Computed values

Formula  Space group  System  Functional  Remark  Defect formation energy [eV]
Mg3Sc6O  R-3m  neutral magnesium on the scandium site (Mg(Sc)) (site 1 of 2), 40-atom cell, from the pure elements  GGA-PBEsol  -  0.50
Mo2VO6  P42/mnm  neutral Mo-on-V antisite, 36-atom cell, from the pure elements  r2SCAN+rVV10  doubtful: it includes the strain energy of another functional's geometry  2.33
Nb6WZn  I4/mmm  neutral niobium monovacancy (V(Nb)) (8-fold site), 32-atom cell, from the pure elements  r²SCAN  -  2.76
TiPtNiZn  I-4m2  neutral titanium on the zinc site (Ti(Zn)), 32-atom cell, from the pure elements  GGA-PBEsol  -  0.31